Computed values

crystal  symmetry  case  theory  computed max. energy gap near E$_F$ [eV]  computed highest occupied to lowest unoccupied eigenvalue gap [eV]
Cl$_8$CrLi$_5$  Cmmm  neutral Li monovacancy (site 2 of 2), supercell size: 28 atoms  LDA  1.629  0.000
S$_5$SeZn$_6$  C222  neutral S monovacancy (site 2 of 3), supercell size: 24 atoms  PBEsol  1.756  1.756
MgZn3S2Te2  Pm  As substituting for Te (next to 2 Mg and 2 Zn), 25% As  HSE06  1.062  0.000
F$_3$Sn  Fm$\bar{3}$m  Si-on-Sn substitution (site 2 of 2), substituted fraction x = 1/8  HSE06  3.194  3.194